Compound; Symmetry; Theory; Enthalpy of formation [eV per atom]
Al3 C5 Zr3; P6₃/mmc, No. 194; r2SCAN meta-GGA; -0.74